Formula & System & Method & Remark & Result \\
\hline
low-density amorphous structure of InGaZnO₄ at 5.24 grams per cubic centimetre & O atom (bonded to 1 In, 1 Ga and 1 Zn; 3.40 Å from the defect) at an O vacancy (charge 0; the missing O was bonded to 2 In and 1 Zn; nearest metals In at 1.8 Å, Zn at 2.1 Å, In at 2.5 Å, Ga at 3.1 Å and Ga at 3.6 Å) & r2SCAN & such values missed their lab check; a learned potential made the glass & C_Q (e²qQ/h) of ¹⁷O -4.02 MHz; electric-field-gradient (EFG) asymmetry η 0.73 \\
amorphous multicomponent oxide with In, Ga and Zn cations in a mole ratio of 2:1:1 & O atom (bonded to 2 In and 1 Ga; 3.45 Å from the defect) at interstitial H (charge -1; as a hydroxyl; nearest metals In at 2.5 Å, In at 2.7 Å, Zn at 2.8 Å, Zn at 2.8 Å and In at 2.9 Å) & LAK on r2SCAN geometries & such values missed their lab check; a learned potential made the glass; the structure isn't a minimum in HSE06; metals trap two of the electrons, and in HSE06 such forms are almost never as stable as charge +1; includes a lasting rearrangement of the glass & C_Q (e²qQ/h) of ¹⁷O 4.61 MHz \\
amorphous ternary oxide containing indium and zinc in a mole ratio of 1 to 3 & O atom (bonded to 2 In and 2 Zn; to 3 In and 2 Zn without the defect; 2.84 Å from the defect) at an O vacancy holding one H (charge -1; as H on metal; the missing O was bonded to 1 In and 3 Zn; nearest metals Zn at 2.0 Å, Zn at 2.1 Å, Zn at 2.4 Å, In at 2.5 Å and Zn at 3.1 Å) & HSE06 on r2SCAN geometries & such values missed their lab check; a learned potential made the glass; it may ionize in a larger cell; metals trap two of the electrons, and in HSE06 such forms are almost never as stable as charge +1; includes a lasting rearrangement of the glass & C_Q (e²qQ/h) of ¹⁷O 1.66 MHz \\
amorphous ternary oxide containing indium and zinc in a mole ratio of 1 to 2 & O atom (bonded to 2 In and 2 Zn at 1.98 to 2.49 Å), defect-free, melt-quenched sample 2 & HSE06 on r2SCAN geometries & such values missed their lab check; a learned potential made the glass & C_Q (e²qQ/h) of ¹⁷O -2.53 MHz \\
amorphous multicomponent oxide with In, Ga and Zn cations in a mole ratio of 1:1:4 & O atom (bonded to 1 In, 1 Ga and 2 Zn at 1.84 to 2.38 Å) (the lower in coupling of 2 such), defect-free, melt-quenched sample 2 & HSE06 on r2SCAN geometries & such values missed their lab check; a learned potential made the glass & C_Q (e²qQ/h) of ¹⁷O 1.67 MHz \\
amorphous Ga₂O₃ (a-Ga₂O₃) & O atom (bonded to 4 Ga; to 3 Ga without the defect; 3.98 Å from the defect) at an O vacancy (charge +2; the missing O was bonded to 3 Ga; nearest metals Ga at 2.0 Å, Ga at 2.1 Å, Ga at 2.7 Å, Ga at 3.0 Å and Ga at 3.0 Å) & r2SCAN & such values missed their lab check; a learned potential made the glass & C_Q (e²qQ/h) of ¹⁷O 3.29 MHz; electric-field-gradient (EFG) asymmetry η 0.49 \\
amorphous multicomponent oxide with In, Ga and Zn cations in a mole ratio of 10:1:1 & O atom (bonded to 3 In; to 3 In and 1 Zn without the defect; 2.15 Å from the defect) at an O vacancy holding one H (charge -1; as H on metal; the missing O was bonded to 3 In and 1 Zn; nearest metals In at 1.7 Å, In at 2.0 Å, In at 2.3 Å, In at 3.5 Å and In at 3.9 Å) & LAK on r2SCAN geometries & such values missed their lab check; a learned potential made the glass; it may ionize in a larger cell; metals trap two of the electrons, and in HSE06 such forms are almost never as stable as charge +1 & C_Q (e²qQ/h) of ¹⁷O 4.50 MHz \\
amorphous multicomponent oxide with In, Ga and Zn cations in a mole ratio of 2:2:1 & O atom (bonded to 3 Zn at 1.87 to 1.93 Å), defect-free, melt-quenched sample 2 & HSE06 on r2SCAN geometries & such values missed their lab check; a learned potential made the glass & C_Q (e²qQ/h) of ¹⁷O 4.92 MHz \\
amorphous ternary oxide containing indium and zinc in a mole ratio of 5 to 1 & O atom (bonded to 4 In at 2.17 to 2.31 Å) (the higher in coupling of 2 such), defect-free, melt-quenched sample 2 & r2SCAN with semicore states & such values missed their lab check; a learned potential made the glass; the sign means little, as η is near 1 & C_Q (e²qQ/h) of ¹⁷O 1.73 MHz \\
amorphous ternary oxide containing gallium and zinc in a mole ratio of 1 to 5 & O atom (bonded to 1 Ga and 2 Zn; 2.40 Å from the defect) at interstitial H (charge -1; as a hydroxyl; nearest metals Zn at 2.4 Å, Zn at 2.4 Å, Zn at 2.4 Å, Ga at 2.9 Å and Zn at 2.9 Å) & HSE06 on r2SCAN geometries & such values missed their lab check; a learned potential made the glass; metals trap two of the electrons, and in HSE06 such forms are almost never as stable as charge +1 & C_Q (e²qQ/h) of ¹⁷O 4.91 MHz \\
amorphous In-Ga-Zn oxide (In:Ga:Zn = 3:1:2) & O atom (bonded to 3 In; to 4 In without the defect; 1.53 Å from the defect) at interstitial H (charge +1; as a hydroxyl; nearest metals Zn at 2.3 Å, Zn at 2.3 Å, Zn at 2.5 Å, In at 2.6 Å and In at 2.7 Å) & r2SCAN & such values missed their lab check; a learned potential made the glass; the sign means little, as η is near 1 & C_Q (e²qQ/h) of ¹⁷O 2.77 MHz; electric-field-gradient (EFG) asymmetry η 0.90 \\
amorphous In-Ga-Zn oxide (In:Ga:Zn = 3:1:1) & O atom (bonded to 2 In, 1 Ga and 1 Zn at 1.91 to 2.51 Å), defect-free, quenched sample 3 & LAK on r2SCAN geometries & such values missed their lab check; a learned potential made the glass & C_Q (e²qQ/h) of ¹⁷O 1.82 MHz \\